First-principles data

In2O3 (Ia-3) with Ge on 3.12% of the In sites (9.5×10²⁰ cm⁻³), periodic array of neutral dopants, site beside 6 O, at the undoped r2SCAN lattice, site symmetry -3
functional: r2SCAN meta-GGA
remark: not checked against measurements; another form is close in energy, and other methods may prefer it
change from spin-orbit coupling in the Fermi level's depth in the band (undoped host with as many electrons in rigid bands): -0.001 eV